DFT results

PBEsol predicts that AgCuHgGeSe4 in I-4 (-1% (100) biaxial strain) (remark: without LO-TO splitting) has an ω_max(Γ) of 257 cm⁻¹.
r2SCAN+D3(BJ) gives CF5NS2 in P-1 (under 1 GPa) (remark: without LO-TO splitting) an ω_max(Γ) of 1977 cm⁻¹.
PET-OMat-S (machine-learned potential) gives Mg4NiRh in Cmmm (-3% biaxial strain in the (010) plane) (remark: without LO-TO splitting) an ω_max(Γ) of 328 cm⁻¹.
HISS predicts that MgYSn2 in P4/mmm (+2.25% shear deformation between [001] and [110]) (remark: without LO-TO splitting) has an ω_max(Γ) of 213 cm⁻¹.
LDA predicts that HgGeS in P3m1 (+1.2% (0001) biaxial strain) (remark: doubtful: it relaxed to a cell whose proportions differ from the given one's by over 8%; without LO-TO splitting) has an ω_max(Γ) of 339 cm⁻¹.
PBEsol predicts that CuAl2-type Ta2Ni (+1% (100) biaxial strain) (remark: without LO-TO splitting) has an ω_max(Γ) of 331 cm⁻¹.
SevenNet-0 (machine-learned potential) gives Mg2Zn3S4Te in R3m (-1.5% (0001) biaxial strain) (remark: without LO-TO splitting) an ω_max(Γ) of 378 cm⁻¹.
PET-MAD-S 1.6 (machine-learned potential) predicts that ScPt2Ga in I4/mmm (remark: without LO-TO splitting) has an ω_max(Γ) of 266 cm⁻¹.